Computed values

formula; symmetry; system; functional; result
tetragonal ZrCrIr6; P4/mmm; -; GGA-PBEsol; frequency of the lowest Γ-point optical mode (negative values denote imaginary frequencies) 83.20 cm⁻¹
trigonal InAlPSb; P3m1; on the lattice of InGaPSb; SevenNet-0 (machine-learned potential); "C44 14.38 GPa; Poisson's ratio (Voigt–Reuss–Hill average) 0.344; aggregate compressional wave velocity V_P 4.212 km/s; v_t (polycrystal) 2.052 km/s; elastic Debye temperature θ_D 225.5 K"
ScAsO3; R3m; -; LDA; "m_h* (harmonic average over directions) 1.754 m₀; shear modulus (VRH average) 33.11 GPa; E_VRH 89.31 GPa; C11 196.7 GPa; C12 117.5 GPa"
monoclinic CoSn; C2/m; -; HSE06; density of electronic states g(E) within roughly 0.2 eV on either side of the Fermi level 0.373 states/eV per atom